Relaxed structures from a DFT study of the aqueous oxidation of the Si-Ge bond of Si(GeH3)3-GeH3 (a cluster model of SiGe) by H2O2 with HCl; 3 further explicit waters, its parts already together, one-step oxidation

They can include metastable forms and fragments. Learned potentials proposed many of the starting structures.

The reactants' complex (1 Cl, 4 Ge, 21 H, 5 O and 1 Si atoms, singlet), relaxed in B3LYP-D4 in a continuum of water:
32
pbc="F F F"
Ge -2.069 0.996 0.999
Si -0.199 2.164 0.074
Ge 0.946 0.8 -1.52
Ge 1.322 2.739 1.826
Ge -0.972 4.152 -1.004
O -0.994 -2.624 1.274
O -0.505 -3.977 1.353
Cl 2.286 -3.802 -0.002
O 0.576 -2.923 -2.393
O 1.285 -1.49 1.968
O -1.461 -2.163 -1.189
H -1.617 -0.08 2.005
H -3.003 1.979 1.737
H -2.889 0.306 -0.113
H 1.635 -0.396 -0.838
H -0.037 0.254 -2.579
H 2.026 1.625 -2.253
H 0.62 3.563 2.927
H 1.904 1.468 2.481
H 2.501 3.573 1.28
H -1.702 5.071 -0.001
H -1.956 3.811 -2.144
H 0.208 4.942 -1.61
H -0.225 -2.068 1.618
H 1 -2.174 -2.843
H 0.349 -3.958 0.836
H 1.207 -3.189 -1.67
H -0.586 -2.457 -1.73
H 1.426 -0.576 1.674
H 1.8 -2.048 1.344
H -1.599 -1.207 -1.324
H -1.277 -2.311 -0.183

The products' complex (1 Cl, 4 Ge, 21 H, 5 O and 1 Si atoms, singlet), relaxed in B3LYP-D4 in a continuum of water:
32
pbc="F F F"
Ge 1.282 -3.539 0.991
Si 0.748 -1.443 -0.051
Ge -0.259 -1.857 -2.185
Ge 2.778 -0.199 -0.357
Ge -0.316 -0.112 2.645
O -0.349 -0.592 0.873
O -2.404 2.202 -0.989
Cl -1.922 3.844 1.441
O -0.043 2.25 -1.926
O 0.949 2.992 0.475
O -2.828 -0.155 -0.136
H 0.002 -4.308 1.388
H 2.139 -3.357 2.263
H 2.083 -4.416 0.005
H 0.641 -2.806 -3.004
H -1.65 -2.511 -2.036
H -0.434 -0.553 -2.995
H 3.923 -1.157 -0.754
H 2.651 0.869 -1.463
H 3.188 0.517 0.949
H 0.783 0.948 2.795
H -1.725 0.428 2.895
H -0.001 -1.397 3.423
H -1.941 -0.394 0.238
H -1.463 2.185 -1.431
H -2.299 2.771 -0.152
H 1.268 2.262 1.029
H 0.266 1.374 -2.206
H 0.087 3.258 0.878
H 0.445 2.455 -1.083
H -2.989 -0.794 -0.848
H -2.61 1.236 -0.673
